Computed values

1. fluorine substituting for oxygen in amorphous InGaZnO4 with a low density of 4.75 g/cm³, Fermi level at the conduction band edge, reference states ½F2 and ½O2, oxygen site with original nearest neighbors Ga (1.82 Å) and In (2.06, 2.11 Å): DD-PBE0 (remark: a learned potential made the glass; not checked against measurements; one site in one model; the ion has left its site, so it's more like an interstitial near a neutral vacancy) charged-state formation energy (q = -1) 0.06 eV
2. Ta(NMe2)5 adsorbed on amorphous SiO2 with 4.1 OH per nm², adsorbed without dissociation, 0.69/nm²: HSE06-D3//r2SCAN+rVV10 (remark: the same calculation in r2SCAN+rVV10 missed its lab check; one small patch, and a learned potential made the glass; the surface is metastable, as it has a lower form; at best metastable, as a reacted form is lower in r2SCAN+rVV10) adsorption energy, negative when adsorption is favourable -1.25 eV